Calculations on a surface O atom (bonded to 2 Hf; 0.7 Å below the adsorbate-free surface's top heavy atom) beside the adsorbed product of the step O-H* + (O)2Hf(NEtMe)2* → (O)3Hf(NEtMe)* + HNEtMe (earlier: Hf(NEtMe)4 binds at O-H and loses NEtMe as HNEtMe, then the grafted group loses NEtMe as HNEtMe to another O-H) on OH-terminated m-HfO2(-111) (terminal OH: 2.3 nm⁻², bridging OH: 2.3 nm⁻²) (adsorbed at a surface density of 0.76 × 10¹⁴ per cm²) with r2SCAN on r2SCAN+rVV10 geometries (remark: the product may have lower forms) yield a Bader charge of O (ground state) of -1.20 e and a Bader charge of O (with the core hole, counting its charge) of -0.72 e.
Calculations on a surface O atom (bonded to H and Si, and to Al of the adsorbate; level with the adsorbate-free surface's top heavy atom) beside the adsorbed product of the step O-AlMe(OiPr)* + H2O → O-Al(OH)(OiPr)* + CH4 (earlier: AlMe2(OiPr) monomer binds at O-H and loses Me as CH4) on (101) surface of α-cristobalite SiO2 with a single-silanol density of 4.9 nm⁻² (adsorbed at a surface density of 0.61 × 10¹⁴ per cm²) with r2SCAN on r2SCAN+rVV10 geometries (remark: the product may have lower forms) yield a Bader charge of O (ground state) of -1.51 e and a Bader charge of O (with the core hole, counting its charge) of -1.05 e.
Calculations on C on O's site next to a vacancy of O in monoclinic ZrO2 (space group P21/c) (charge -2, on the O site with 4 Zr at 2.15 to 2.27 Å) with r2SCAN meta-GGA yield a Bader charge of O (one atom 2.9 Å from the defect's centre, the higher in value of 2 sorts there) of -1.29 e, a Bader charge of O (mean over 2 atoms 3.0 Å from the defect's centre) of -1.37 e, a Bader charge of O (one atom 3.2 Å from the defect's centre) of -1.35 e, a Bader charge of Zr (one atom 3.2 Å from the defect's centre) of 2.52 e, a Bader charge of Zr (one atom 3.3 Å from the defect's centre) of 2.45 e and a Bader charge of O (one atom 3.3 Å from the defect's centre) of -1.31 e.
Calculations on the point defect Rh_In in c-indium oxide (charge state 0, at the In site with 6 O neighbors at 2.18 Å) with r2SCAN meta-GGA yield a Bader charge of O (mean over 6 atoms 2.1 Å from the defect's centre) of -1.18 e, a Bader charge of In (mean over 6 atoms 3.3 Å from the defect's centre) of 1.92 e and a Bader charge of In (mean over 3 atoms 3.8 Å from the defect's centre) of 1.93 e.
Calculations on a surface O atom (bonded to Ga and In, and to Mg of the adsorbate; 0.1 Å below the adsorbate-free surface's top heavy atom) beside intact adsorbed MgCp2 on clean amorphous InGaZnO4 surface (adsorbed at a surface density of 0.86 × 10¹⁴ per cm²) with r2SCAN on r2SCAN+rVV10 geometries (remark: one small patch, and a learned potential made the glass; partly dissociated, with a bond stretched by over 18%; at best metastable, as a reacted form is lower) yield a Bader charge of O (ground state) of -1.32 e and a Bader charge of O (with the core hole, counting its charge) of -0.80 e.
Calculations on a surface O atom (bonded to 3 Ti; accepting an H bond from N; 0.1 Å below the adsorbate-free surface's top heavy atom) beside reacted trimethyl(pyrrolidino)silane (turned into C7H18NSi (with H from the slab, with no bond to the surface)) on fully oxygen-covered TiN(111), with the O adatoms extending the N sublattice and a third of them carrying H (adsorbed at a surface density of 1.08 × 10¹⁴ per cm²) with r2SCAN on r2SCAN+rVV10 geometries (remark: an idealized termination; other products may be lower) yield a Bader charge of O (ground state) of -1.28 e.
Calculations on the point defect Vac_O in sapphire (alumina) (charge -2, atom: O with 3 Al at 1.74 to 1.83 Å, 2.9 Å from the defect) with r2SCAN meta-GGA (remark: leaves out electrons in basins with no nucleus) yield a Bader charge of O (ground state) of -1.67 e and a change in the Bader charge of O (from the perfect crystal) of 0.00 e.
With r2SCAN meta-GGA, we obtain for the (H_i–H_i) defect complex in monoclinic HfZrO4 (HZO) (space group Pc) (polar orthorhombic phase, alternating Hf/Zr (001) layers, charge state -2) a Bader charge of O (one atom 4.2 Å from the defect's centre) of -1.33 e, a Bader charge of O (one atom 4.3 Å from the defect's centre) of -1.31 e and a Bader charge of O (one atom 4.4 Å from the defect's centre) of -1.34 e.
With r2SCAN on r2SCAN+rVV10 geometries, we obtain for an O atom (in C5O5W; bonded to C; one of 3 alike) of reacted W(CO)6 (split into C5O5W (on W) and CO (on W)) on pristine tungsten (110) substrate (adsorbed at a surface density of 0.88 × 10¹⁴ per cm²) (remark: other products may be lower; a charge-transfer final state, so the main line may lie higher) a Bader charge of O (with the core hole, counting its charge) of -0.72 e and an adsorbate's gain of Bader electrons with the core hole (which overstates the charge transfer) of 0.88.
Calculations on a surface O atom (bonded to Ti, and to Ti of the adsorbate; level with the adsorbate-free surface's top heavy atom; one of 2 alike) beside the adsorbed product of the step O-H* + O-TiCl3* → (O)2TiCl2* + HCl (earlier: TiCl4 binds at O-H and loses Cl as HCl) on hydroxylated anatase TiO2(001) surface (4.7 terminal OH/nm²) (adsorbed at a surface density of 0.78 × 10¹⁴ per cm²) with r2SCAN on r2SCAN+rVV10 geometries (remark: the real surface's full reconstruction is left out; the product may have lower forms) yield a Bader charge of O (ground state) of -1.07 e, a Bader charge of O (with the core hole, counting its charge) of -0.68 e and a range of the initial-state O 1s shifts over the like atoms (highest less lowest) of 0.07 eV.
Calculations on an O atom (in HO4Ru; bonded to Ru, and to 3 Ru of the surface) of reacted RuO4 (turned into HO4Ru (with H from the slab, on Ru)) on ruthenium (0001) bearing a complete H adlayer in the fcc positions (adsorbed at a surface density of 0.99 × 10¹⁴ per cm²) with r2SCAN on r2SCAN+rVV10 geometries (remark: other products may be lower) yield a Bader charge of O (ground state) of -0.91 e, a Bader charge of O (with the core hole, counting its charge) of -0.66 e and an adsorbate's gain of Bader electrons with the core hole (which overstates the charge transfer) of 0.79.
With r2SCAN meta-GGA, we obtain for the (N_O–Ga_Zn) defect complex in wurtzite zinc oxide (q = 0) a Bader charge of O (mean over 3 atoms 2.4 Å from the defect's centre) of -1.29 e, a Bader charge of Zn (mean over 3 atoms 2.4 Å from the defect's centre) of 1.22 e, a Bader charge of Zn (one atom 3.0 Å from the defect's centre) of 1.28 e, a Bader charge of O (one atom 3.1 Å from the defect's centre) of -1.27 e, a Bader charge of Zn (mean over 4 atoms 3.4 Å from the defect's centre) of 1.27 e and a Bader charge of O (mean over 2 atoms 3.4 Å from the defect's centre) of -1.27 e.